Simulation summary

Compound & System & Theory & Remark & ε(+1/0) relative to the valence band maximum of bixbyite In2O3 [eV] & ε(+1/-1) relative to the valence band maximum of bixbyite In2O3 [eV] \\
\hline
interstitial H near the interface of amorphous Al2O3 on bixbyite In2O3(001) & 0.9 Å into the bixbyite In2O3 from interface 1, bonded to 1 O at charge +1, bonded to 1 Al + 1 In at charge -1 & r2SCAN meta-GGA & one site in one model; one charge is only metastable; includes a wider rearrangement of the stack; its depth differs with its charge; the same calculation in HSE06 missed its lab check & 5.14 & 3.20 \\